When Na3ScF6 [P21/c] is calculated with DFT-LDA (remark: doubtful: it includes the strain energy of another functional's geometry), the heat of formation is -3.45 eV/atom. We ran SevenNet-0 (machine-learned potential) on SrCaScCuO₆ [No. 216] and found that its heat of formation is -2.08 eV/atom. We ran r²SCAN on Ca₃LaInSnGe₄ [No. 6] and found that its heat of formation is -0.69 eV/atom. We ran GGA-PBEsol on Fe8InGaAl6 [Fmmm] and found that its heat of formation is -0.22 eV/atom. When Mg₂Cd₂ZnTe₅ [No. 119] is calculated with MACE-MPA-0 (machine-learned potential), the heat of formation is -0.64 eV/atom. When SbGaS2Te [Cc] is calculated with N12 (remark: doubtful: it includes the strain energy of another functional's geometry), the heat of formation is -0.33 eV/atom. When Hf4Co2SnSb [P-1] is calculated with r²SCAN, the heat of formation is -0.41 eV/atom. When SrSn₂Se₃ [No. 26] is calculated with r²SCAN, the heat of formation is -0.99 eV/atom. When GdCuO₂ [No. 166] is calculated with r²SCAN, the heat of formation is -2.50 eV/atom. We ran r²SCAN on Ba₄Pd₂Au [No. 166] and found that its heat of formation is -0.56 eV/atom. When Mg₂SnO₄ [No. 36] is calculated with GGA-PBEsol, the heat of formation is -2.31 eV/atom. We ran HSE on Ba₄SrCa₂ [No. 166] and found that its heat of formation is 0.02 eV/atom. When Sn₃Si₂ [No. 160] is calculated with PET-OMAD-S (machine-learned potential), the heat of formation is 0.12 eV/atom. We ran MACE-MPA-0 (machine-learned potential) on HfFePtAl [No. 216] and found that its heat of formation is -0.70 eV/atom. When Cd₃Ga [No. 63] is calculated with PET-OMat-S (machine-learned potential), the heat of formation is 0.04 eV/atom. When CaSn₄Se₆ [No. 35] is calculated with MS-PBEl (remark: doubtful: it includes the strain energy of another functional's geometry), the heat of formation is -0.56 eV/atom. When PtSnNb2S8 [Pm] is calculated with PET-OMAD-S (machine-learned potential) (remark: doubtful: it includes the strain energy of another functional's geometry), the heat of formation is -0.73 eV/atom. When a 2D form of MgGa₂Te₄ [No. 166] (1L) is calculated with r2SCAN+D3(BJ), the heat of formation is -0.52 eV/atom. When ellisite (Tl₃AsS₃) is calculated with PET-OMAD-S (machine-learned potential), the heat of formation is -0.28 eV/atom. When Co₃Ni₅ [No. 10] is calculated with r²SCAN (remark: doubtful: it includes the strain energy of another functional's geometry), the heat of formation is -0.01 eV/atom. We ran PET-OMAD-S (machine-learned potential) on TiPSe [No. 71] and found that its heat of formation is -1.01 eV/atom. When Fe3Ni4Ga [I4/mmm] is calculated with r²SCAN (remark: doubtful: it includes the strain energy of another functional's geometry), the heat of formation is -0.14 eV/atom. In experiments on CdO (Fm-3m), the formation enthalpy is -258.4 kJ/mol (cubic, 298 K). When B1 CdO is calculated with PBEsol+D3(BJ) (remark: doubtful: it includes the strain energy of another functional's geometry), the heat of formation is -1.09 eV/atom. When LaAuN [No. 129] is calculated with r²SCAN, the heat of formation is -1.06 eV/atom.